DFT results

Crystal & Symmetry & Method & Remark & Intrinsic electrical conductivity divided by the relaxation time at room temperature [×10¹⁸ per Ω m s] & Intrinsic electrical conductivity divided by the relaxation time at 600 K [×10¹⁸ per Ω m s] & Intrinsic electrical conductivity divided by the relaxation time at 900 K [×10¹⁸ per Ω m s] \\
\hline
lithium silver germanide (Li3Ag2Ge3) & Pn-3m & r²SCAN + spin-orbit coupling & The undoped crystal's own electrons and holes change the coefficient by 10 μV/K or more up to 10²¹ per cm³ at 300 K, up to 10²¹ at 600 K and up to 10²¹ at 900 K, and the second set's often at heavier doping and lower temperature too. Those values, of which some even have their sign reversed, hang on the overlap, and on giving electrons and holes the same relaxation time. r2SCAN can close a real gap. HSE06 gives these bands no gap & 390 & 410 & 440 \\